DFT results

Calculations on a S substitutional on As complexed with a Si substitutional on As (S$_{\mathrm{As}}$–Si$_{\mathrm{As}}$) in cubic gallium monoarsenide (charge 0) with DFT-r2SCAN (remark: such values missed their lab check, which had only other elements; one k-point can split like atoms by about 0.3 eV) yield an initial-state Ga 2p binding-energy shift from the perfect crystal (one atom 1.4 Å from the defect's centre) of 0.02 eV, an initial-state Ga 2p binding-energy shift from the perfect crystal (mean over 2 atoms 3.1 Å from the defect's centre) of -0.48 eV, an initial-state Ga 2p binding-energy shift from the perfect crystal (mean over 2 atoms 3.2 Å from the defect's centre) of 0.51 eV, an initial-state Ga 2p binding-energy shift from the perfect crystal (one atom 4.2 Å from the defect's centre) of -0.46 eV and an initial-state Ga 2p binding-energy shift from the perfect crystal (one atom 4.3 Å from the defect's centre) of 0.52 eV.

Calculations on a N substitutional on P complexed with a vacancy on the Ga sublattice (N$_{\mathrm{P}}$–V$_{\mathrm{Ga}}$) in cubic gallium monophosphide (charge -3) with DFT-r2SCAN (remark: such values missed their lab check, which had only other elements; one k-point can split like atoms by about 0.3 eV) yield an initial-state Ga 2p binding-energy shift from the perfect crystal (mean over 3 atoms 2.5 Å from the defect's centre) of -0.91 eV, an initial-state P 2p binding-energy shift from the perfect crystal (mean over 3 atoms 2.9 Å from the defect's centre) of -1.64 eV, an initial-state Ga 2p binding-energy shift from the perfect crystal (mean over 6 atoms 4.0 Å from the defect's centre) of -1.00 eV and an initial-state P 2p binding-energy shift from the perfect crystal (mean over 3 atoms 4.7 Å from the defect's centre) of -0.78 eV.